Calculated properties

ωB97M-V//ωB97X-D3(BJ) gives loss of neutral C2H4 from gas-phase Ru(C2H4)⁺ to give Ru⁺ (remark: not checked against measurements; an atom's spin-orbit lowering may be too small) an energy of dissociation at 0 K of 1.71 eV.
HSE06 hybrid DFT predicts that Fe on Si's site in Si2N2O [Cmc21] (charge +1, spin 3/2, about C1 symmetry, nucleus: N with 2 Si at 1.76 to 1.77 Å and 1 Fe at 1.79 Å, 1.79 Å from the atom with the most spin) (remark: the ground state is unsure) has a nitrogen-14 hyperfine interaction tensor eigenvalue closest to zero of 4.33 MHz, a ¹⁴N A-tensor eigenvalue of intermediate magnitude of 7.01 MHz, a principal ¹⁴N hyperfine coupling constant of largest magnitude of -8.97 MHz and a core polarisation term of the ¹⁴N isotropic HFCC of 3.60 MHz.
transition-state theory on r2SCAN+rVV10 predicts that Mo(CO)6 adsorbed on a full inhibitor layer of ethanol (bound by EtOH → C2H5O* + ½ H2; 6.7 per nm²), less one molecule per cell, on clean W(110) (lateral cell area 1.48 nm², under 10 Pa of gas) (remark: not checked against measurements; the reference layer relaxed to a lower form; with estimated vibrations) has a log10 of the equilibrium site occupancy (fraction of sites) by the intact molecule at 250 °C, neglecting reactions of -9.5.
r2SCAN+SOC gives YPtAs [#194] (cell and coordinates from the r²SCAN meta-GGA) a vF (Fermi-surface average) of 5.50 ×10⁵ m/s.
ωB97X-D3(BJ) gives gaseous MoO2(HCOO)Br a permanent dipole moment of 3.49 D.
HSE06 ΔSCF on r2SCAN+rVV10 geometries gives a C atom (in C3H9Si; bonded to 3 H and Si; one of 3 alike) of the adsorbed product of the step O-H* + SiMe3(NMe2) → O-SiMe3* + HNMe2 on OH-terminated amorphous InGaZnO4 (6.9 OH nm⁻²) (adsorbed at an areal density of 0.86/nm²) (remark: not checked against measurements; one small patch, and a learned potential made the glass; the surface is metastable, as it has a lower form; the product may have lower forms) a C 1s binding energy shift vs. C bound to 3 H and Si in gas-phase DMATMS of -0.86 eV.
r2SCAN+rVV10 predicts that (Mg, Mo) co-doped layered hexagonal AlN with 25% Mg and 8.33% Mo on the cation sites, layers held flat (fully relaxed Al32Mg12Mo4N48 supercell, one special quasi-random structure) has an effective number of nearest neighbors of N of 4.4 and a mean bond distance of N to its bonded neighbours of 1.972 angstrom.
rev-vdW-DF2 predicts that an ordered monolayer of the carboxylic acid C13H10O2 (R-COOH → RCOO* + H*, R = biphenyl-4-yl, H* on a surface anion) on pristine (001) facet of monoclinic-phase WO3 (1-molecule cell, 1.84 molecules/nm²) (remark: this kind of calculation missed its lab check; protons moved, so the layer isn't quite the equation's product) has a monolayer thickness d between the uppermost atoms of the uncoated substrate and of the molecules, neglecting H of 4.9 angstrom.